amorphous Al2O3 with 7.2 OH per nm², S atom (in a molecule with no bond to the surface; bonded to 2 C) of intact adsorbed thiophene, coverage 0.90 per nm²; HSE06 ΔSCF on r2SCAN+rVV10 geometries (remark: not checked against measurements; one small patch, and a learned potential made the glass; the surface is metastable, as it has a lower form; a bond of the surface opens); core-level S 2p3/2 binding-energy shift (relative to S bonded to 2 C in gaseous thiophene): -0.70 eV
Cl-terminated Si(100)-(2×1) (one Cl per dimer atom), S atom (in O2S; bonded to 2 O, and to Si of the surface) of reacted SO2 (inserted into a surface Si-Si bond), adsorbate coverage of 0.85 per nm²; r2SCAN ΔSCF on r2SCAN+rVV10 geometries (remark: not checked against measurements; other products may be lower; less sure, as electrons probably drifted into a level that the hole pulls down); ΔEB(S 2p3/2) relative to S bound to 2 O in SO₂(g): -3.82 eV; final-state relaxation contribution to the S 2p3/2 chemical shift from sulfur bonded to 2 oxygen atoms in the free SO₂ molecule: -3.47 eV